compound	space group	functional	optical spectral weight ratio SW_DMFT/SW_band (0.5 eV cutoff) [%]	DMFT luminous transmittance of a 10 nm thick metallic film [%]	solar absorptivity of the planar metal surface from dynamical mean-field theory [%]	DMFT absorption coefficient at 633 nm [per μm]	633 nm optical reflectivity within DMFT [%]	PM-state gap in the DMFT optical-response calculation [eV]
Nb6V3O11 (niobium vanadium oxide)	P-3m1	r2SCAN+DMFT at 600 K with no U on the anions	22	39	64	28.2	36	0.0